First-principles data

Task: estimate the HISS result for Ag_Si in 4H-silicon carbide [P6_3mc] (Si_h site, net magnetic moment 2 μB when the charge is -1 and 1 μB when it is -2) (remark: the spin is unsure; such values missed their lab check).
Answer: vertical emission energy if radiative (electron capture at charge -1) 1.07 eV, vertical photoionization energy (electron release from charge -2) 1.69 eV, vertical emission energy if radiative (hole capture at charge -2) 2.00 eV and vertical photoionization energy (hole release from charge -1) 2.61 eV

Q: What does DFT (r2SCAN) give for S_O in α-quartz silica (net magnetization 0 μB (q = +2), 1 μB (q = +1)) (remark: it has rearranged away from the named sites; the same atoms are lower as another defect; one charge would lose its carrier to a band; such energies were too low in their lab check)?
A: The vertical emission energy if radiative (electron capture at charge +2) is 4.06 eV and the vertical photoionization energy (hole release from charge +2) is 2.55 eV.